DFT results

When rhombohedral NiS is calculated with DFT (PBEsol), the formation energy is -0.47 eV per atom. Experiment gives it a formation enthalpy of -82 kJ/mol (millerite, 298.15 K).

We ran r2SCAN meta-GGA on Zn2SiSe4 (I-42d, #122) and found that its formation energy is -0.58 eV per atom.

We ran DFT (PBEsol) on Ru2Co2NiAl5 (R-3m, #166) and found that its formation energy is -0.67 eV per atom.

When TiVCrMn (P4mm) is calculated with SevenNet-0 (machine-learned potential), the formation energy is -0.20 eV per atom.

We ran PET-OMat-S (machine-learned potential) on PtPd2Te3Se3 (P3m1, #156) and found that its formation energy is -0.35 eV per atom.

When MgSn2O5 (Cmc2_1, #36) is calculated with SevenNet-l3i5+D3(BJ) (machine-learned potential), the formation energy is -1.96 eV per atom.

When ZrSnTe4 (P2/m) is calculated with r2SCAN+D3(BJ)-ATM, the formation energy is -0.57 eV per atom.

When PbCdSn2Te4 (Pmmm, #47) is calculated with MS-PBEl, the formation energy is -0.29 eV per atom.

We ran MACE-MPA-0 (machine-learned potential) on CsRb2K2LiBi2 (R-3m, #166) and found that its formation energy is -0.38 eV per atom.

We ran DFT (PBEsol) on Ag3PSe4 (I-42m, #121) and found that its formation energy is -0.06 eV per atom.

We ran vdW-DF2 on Bi2Sb2AsP3 (Cm, #8) (remark: doubtful: it includes the strain energy of another functional's geometry) and found that its formation energy is 0.17 eV per atom.

When HfSi2C3 (P3m1, #156) is calculated with SCAN (remark: doubtful: it includes the strain energy of another functional's geometry), the formation energy is -0.18 eV per atom.

We ran DFT (PBEsol) on La3RhAu (Cmcm) and found that its formation energy is -0.59 eV per atom.

We ran r2SCAN meta-GGA on LaPtPdIn (R3m, #160) and found that its formation energy is -0.94 eV per atom.

When chalcopyrite-type ZnSiP2 is calculated with r2SCAN meta-GGA, the formation energy is -0.40 eV per atom. When it is measured, the formation enthalpy is -123.9 kJ/mol, or -0.321 eV/atom.

When Ni4Zn (I4/m, #87) is calculated with MACE-MPA-0 (machine-learned potential), the formation energy is -0.08 eV per atom.